First-principles data

We ran SCAN on CdKRbCsF₅ (Imm2) (remark: doubtful: it includes the strain energy of another functional's geometry) and found that its energy relative to the composition-weighted average of CsK₂CdF₅ and CsRb₂CdF₅ in their Immm forms is 3.108 meV per atom.